HSE06 gives C4H6O4 in No. 14 a calculated smallest direct band-gap energy Eg,dir of 7.03 eV and a calculated band gap with SOC of 7.03 eV. r2SCAN predicts that BaEu in No. 129 has a 5p orbital population per Ba atom (occupied states) of 6.0, a centroid of the occupied Ba 5p PDOS (EF = 0) of -14.80 eV, a 5d orbital population per Eu atom (occupied states) of 1.4, a centroid of the occupied Eu 5d PDOS (EF = 0) of -0.93 eV, a 4f orbital population per Eu atom (occupied states) of 6.9 and a centroid of the occupied Eu 4f PDOS (EF = 0) of -0.58 eV. In the lab, Na2ZnSi2O6 (zinc chkalovite, Fdd2) shows a density of 3.1 g/cm³. r2SCAN predicts that Na2ZnSi2O6 in No. 15 has a G of 33.8 GPa, a tensile modulus of 88.4 GPa, a Poisson's ratio ν of 0.31, a density ρ of 3.03 g/cm3, a hydrostatic bulk modulus of 73.8 GPa and a universal elastic anisotropy index of 0.91. r2SCAN+SOC predicts that TiSn6F16 in No. 15 has a band gap Eg including spin-orbit coupling (r2SCAN) of 2.60 eV. r2SCAN predicts that BaAgAu3 in Cmcm has a D(EF) of 0.16 per eV per atom. r2SCAN gives Ni5Cu2Sb in I4/mmm a free-carrier plasma frequency of 3.80 eV, a root mean square (RMS) electron velocity on the Fermi surface of 3.07 ×10⁵ m/s, a bulk resistivity × electron mean free path of 11.6 ×10⁻¹⁶ Ω m², a smallest principal plasma frequency of 3.65 eV, a maximum plasma frequency of 4.09 eV and a ρλ product along the best axis of 9.95 ×10⁻¹⁶ Ω m². r2SCAN+rVV10 shifted to the HSE06 gap gives Na4SeS in I41/amd a photon energy at which the direct absorption coefficient reaches 1 μm⁻¹ of 3.29 eV, a calculated onset energy in excess of the band gap Eg of 0.02 eV, a photon energy at which the direct absorption coefficient reaches 10 μm⁻¹ of 4.03 eV, an α_direct at λ = 589 nm of 0.00 per μm and a maximum theoretical PV efficiency for a 0.5-micrometer-thick absorber (direct absorption only) of 2.3 %. r2SCAN predicts that AcRhTcO6 in No. 149 has a Neel temperature of 42 K, a mean-field ordering temperature of 55 K, a Weiss temperature of 31 K, a spin-wave bandwidth of 37 meV, a spin-wave velocity along the fastest direction of 7.1 km/s and a magnon velocity (minimum) of 4.9 km/s. r2SCAN+rVV10 predicts that thallium bismuth disulfide (TlBiS2) in No. 166 has a thallium electric field gradient (Vzz) of -6.99 ×10²¹ V/m², an asymmetry parameter of the electric field gradient at Tl of 0.00, a bismuth electric field gradient (Vzz) of 2.45 ×10²¹ V/m², an asymmetry parameter of the electric field gradient at Bi of 0.00, a Bi quadrupolar coupling constant CQ (absolute value) of 25.0 MHz and a max. NQR freq. (Bi) of 4.17 MHz. r2SCAN+U predicts that Mn3Cr5O16 in Cm has a mean atomic volume of 10 A^3/atom. r2SCAN predicts that Mg4Ag2Al in No. 166 has a silver 4d density of states at the Fermi energy per eV per silver atom of 0.027 and an aluminum 3p density of states at the Fermi energy per eV per aluminum atom of 0.39. HSE06 gives K2UPuN4 in No. 10 a calculated smallest direct band-gap energy Eg,dir of 1.92 eV.